Calculated properties

We ran r2SCAN on tetragonal W2Co (space group I4/mcm) and found that its interband ε2 at 0.5 eV is 59, its interband ε2 at 0.75 eV is 45, its interband ε2 at 1 eV is 37, its interband ε2 at 1.25 eV is 30, its interband ε2 at 1.5 eV is 31 and its interband ε2 at 2 eV is 32.

We ran r2SCAN on hexagonal Zr5Pb3Ge (space group P63/mcm) and found that its interband ε2 at 0.5 eV is 32, its interband ε2 at 0.75 eV is 28, its interband ε2 at 1 eV is 23, its interband ε2 at 1.25 eV is 20, its interband ε2 at 1.5 eV is 22 and its interband ε2 at 2 eV is 21.

We ran r2SCAN on monoclinic Cu3AgZn2 (space group C2/m) and found that its interband ε2 at 3 eV is 8.7 and its interband ε2 at 5 eV is 4.6.

We ran r2SCAN on cubic NaEuCoH6 (space group F-43m) and found that its interband ε2 at 3 eV is 0.79 and its interband ε2 at 5 eV is 2.7.